## hydroxylated rutile-phase SnO2(110) with 4.7 on-top OH and 4.7 bridging OH per square nanometre, C atom (in C4H12N2Sn; bonded to 3 H and N; one of 4 alike) of the adsorbed product of the step O-H* + O-Sn(NMe2)3* → (O)2Sn(NMe2)2* + HNMe2 (earlier: Sn(NMe2)4 binds at O-H and loses NMe2 as HNMe2), coverage 0.78 per nm²
HSE06 ΔSCF on r2SCAN+rVV10 geometries results
remark: its lab check passed, but had no case like this; the product may have lower forms
C 1s core ionization energy (relative to the vacuum level of the surface with no adsorbate, calibrated using one experimental peak): 291.29 eV

## hydroxylated monoclinic ZrO2(001), with 7.5 bridging OH per nm², C atom (in C6H18HfN3; bonded to 3 H and N; one of 6 alike) of the adsorbed product of the step O-H* + Hf(NMe2)4 → O-Hf(NMe2)3* + HNMe2, coverage 0.93 per nm²
PBEsol ΔSCF on r2SCAN+rVV10 geometries results
remark: its lab check passed, but had no case like this; the product may have lower forms
C 1s core ionization energy (relative to the vacuum level of the surface with no adsorbate, calibrated using one experimental peak): 290.29 eV

## Si0.5Ge0.5(100), with OH on each dimer's Si and H on its Ge, on alternate sides of the row, C atom (in C2H5; bonded to 3 H and C) of reacted ZnEt2 (split into C2H5Zn (on Ge and O) and C2H5 (on Si)), coverage 0.82 per nm²
PBEsol ΔSCF on r2SCAN+rVV10 geometries results
remark: its lab check passed, but had no case like this; one random arrangement of the alloy; other products may be lower
C 1s core ionization energy (relative to the vacuum level of the surface with no adsorbate, calibrated using one experimental peak): 289.02 eV

## pristine α-Al2O3(0001), C atom (bonded to 3 H and B; C-B 1.61 Å) of intact adsorbed BMe3, coverage 0.73 per nm²
HSE06 ΔSCF on r2SCAN+rVV10 geometries results
remark: its lab check passed, but had no case like this
C 1s core ionization energy (relative to the vacuum level of the surface with no adsorbate, calibrated using one experimental peak): 289.22 eV

## hydroxylated monoclinic HfO2(-111), with 2.3 terminal OH and 2.3 bridging OH per nm², C atom (bonded to H, C and 2 Co) of intact adsorbed dicobalt hexacarbonyl tert-butylacetylene, coverage 0.76 per nm²
r2SCAN ΔSCF on r2SCAN+rVV10 geometries results
remark: its lab check passed, but had no case like this; less sure, as electrons probably drifted into a level that the hole pulls down
C 1s core ionization energy (relative to the vacuum level of the surface with no adsorbate, calibrated using one experimental peak): 289.97 eV

## bare (0001) face of beta-Si3N4, C atom (bonded to 3 H and Si, and to Si of the surface) of intact adsorbed SiMe4, coverage 0.67 per nm²
HSE06 ΔSCF on r2SCAN+rVV10 geometries results
remark: its lab check passed, but had no case like this; the surface is metastable, as it has a lower form; at best metastable, as a reacted form is lower
C 1s core ionization energy (relative to the vacuum level of the surface with no adsorbate, calibrated using one experimental peak): 290.37 eV

## α-cristobalite SiO2(101) surface with 4.9 single silanol groups per nm², C atom (in C2H6Ga; bonded to 2 H, C and Ga) of the adsorbed product of the step O-GaEt2* → O-GaHEt* + CH2=CH2 (earlier: GaEt3 binds at O-H and loses Et as C2H6), coverage 0.61 per nm²
r2SCAN ΔSCF on r2SCAN+rVV10 geometries results
remark: its lab check passed, but had no case like this; the product may have lower forms
C 1s core ionization energy (relative to the vacuum level of the surface with no adsorbate, calibrated using one experimental peak): 289.53 eV

## bare Pt(111), C atom (bonded to 3 H and C; one of 2 alike) of intact adsorbed iPrOH, coverage 0.94 per nm²
RPBE ΔSCF on r2SCAN+rVV10 geometries results
BE(C 1s) relative to the Fermi edge with single-line experimental calibration: 284.16 eV

## clean Cu(111) surface, C atom (bonded to 3 H and O) of intact adsorbed OCH3, coverage 1.14 per nm²
r2SCAN ΔSCF on r2SCAN+rVV10 geometries results
BE(C 1s) relative to the Fermi edge with single-line experimental calibration: 285.82 eV

## adsorbate-free cubic-phase TaN(100) with structural distortion, C atom (bonded to O and Co; one of 2 alike) of intact adsorbed dicobalt hexacarbonyl tert-butylacetylene, coverage 0.65 per nm²
r2SCAN ΔSCF on r2SCAN+rVV10 geometries results
remark: its lab check passed, but had no case like this; the thin slab distorts; the surface is metastable, as it has a lower form; a lower magnetic state wasn't used; partly dissociated, with a bond stretched by over 18%; the slab is probably too thin, so it may be 0.4 eV off
BE(C 1s) relative to the Fermi edge with single-line experimental calibration: 286.21 eV